Calculated properties

the study of a defect (r2SCAN, against HSE06's band edges) run on TlAgS [Pnma], interstitial H finished: defect's formation energy in mid-gap, under the growth that favours it = 1.04 eV
the study of a defect (r2SCAN+rVV10, against HSE06's band edges, with one trapped carrier's self-interaction removed) run on Cd3BeSe4 [P-43m, #215], Sb_Se center finished: defect's formation energy in mid-gap, under the growth that favours it = 1.21 eV